Q: What does r2SCAN+SOC give for RhCu2Al in P4/mmm?
A: The volume is 12.5 Å³/atom.

Task: estimate the r²SCAN result for MgFeNi2C in P4/mmm (remark: doubtful).
Answer: volume 11.2 Å³/atom

Task: estimate the r2SCAN+D3(BJ)-ATM result for gallium vanadate in Cmcm.
Answer: hole mass (harmonic mean over directions) 1.772 m_e and highest zone-centre vibration of the computed cell 964.8 cm⁻¹

Q: What does HSE06 give for RhNiCu in P3m1?
A: The net magnetic moment is 0.48 μB/atom.